[r2SCAN meta-GGA] ordered GaAs0.625Sb0.375 (R3m), with the lattice vectors of Al8As5Sb3: mean NN distance = 2.503 Å, average nearest-neighbor distance at the 4-coordinate Ga site = 2.542 Å